Simulation summary

With rev-vdW-DF2, we obtain for the fragmentation of adsorbed SiCl$_2$N(CH$_3$)$_2$ into N(CH$_3$)$_2$ and SiCl$_2$ adspecies on Si-terminated NbSi$_2$(10$\bar{1}$2) (remark: not checked against measurements) an energy of reaction with all species adsorbed separately of 0.18 eV.

With detailed balance with unit sticking on r2SCAN+rVV10//rev-vdW-DF2, we obtain for SiI$_3$OC(CH$_3$)(CHC(CH$_3$)(O)) adsorbate on the Co/Si-terminated (100) surface of CoSi (remark: the same calculation in rev-vdW-DF2 missed its lab check on binding energies; a lower, chelated state may have been missed; the slab's lower magnetic state isn't used) a base-10 logarithm of the desorption rate constant in s⁻¹ at 200 °C of -11.7, a base-10 logarithm of the desorption rate constant in s⁻¹ at 300 °C of -6.1 and a base-10 logarithm of the desorption rate constant in s⁻¹ at 400 °C of -2.3.

Calculations on a substitutional cerium impurity at the lithium site (CeLi) in ferroelectric LiNbO$_3$ (space group R3c, rhombohedral) with DFT (r2SCAN) (remark: this charge state isn't settled) yield an on-site magnetic moment of Ce in the +2 charge state, integrated over the PAW sphere of 0.77 μ_B and an on-site magnetic moment of Ce in the -2 charge state, integrated over the PAW sphere of 0.77 μ_B.

With r2SCAN+rVV10, we obtain for an inhibitor layer of 3-hexyne (bound by hexyne + H* → C6H11*) on Cu$_2$O(100) slab with 5.6 bridge-bonded OH per nm² (native Cu oxide model) (supercell area 1.43 nm², surface density 0.7 molecules per nm²) (remark: this layer may not form) a fraction of surface area covered by the molecules' vdW spheres of 0.25, a largest gap diameter of 8.8 angstrom and a mean molecular height above the surface, measured to the topmost atom of 3.5 angstrom.

Calculations on a technetium interstitial defect ($\mathrm{Tc_{i}}$) in diamond cubic Si (charge -1, spin 1, about Td symmetry, nucleus: Si with 4 Si at 2.31 to 2.36 Å, 4.77 Å from the atom with the most spin, mean of 4 alike) with DD-PBE0 on HSE06 geometries (remark: sensitive to the k-mesh) yield an atomic spin population (Voronoi partitioning) of 0.013 electrons.

With RPBE//rev-vdW-DF2, we obtain for the reaction Mo(C6H6)* + O* → Mo(cyclo[CCHCHCHCHCH])* + OH* on Mo(110) a barrier height from the separately adsorbed reactants of 1.61 eV.

Calculations on regular O atom near the a-HfO$_2$/a-In$_2$O$_3$ interface (6.5 Å into the amorphous In2O3 from interface 1, total charge +1, reaction: O-H → H on another O, sought towards the channel's middle) with DFT (r2SCAN) (remark: one path at one site in one model; may include a change elsewhere in the stack; the reactants have a lower arrangement; the products have a lower arrangement; not checked against measurements) yield a reaction energy, ΔE of 0.19 eV.

With RPBE, we obtain for a Ga dangling bond (backed by three N) near the interface of SiO2 on the polar faces of Al0.25Ga0.75N (0.6 Å into the Al0.25Ga0.75N from interface 1, the metal face, (0001), of Al0.25Ga0.75N against SiO2, total charge 0, reaction: Ga• + HF → Ga-F + H) (remark: one path at one site in one model; the released atom ends up bonded, not free; an end point may not be fully relaxed; a doubtful saddle; no saddle lies above both ends; more than one step, with one saddle converged; not checked against measurements) an E$_a$,fwd of 0.00 eV.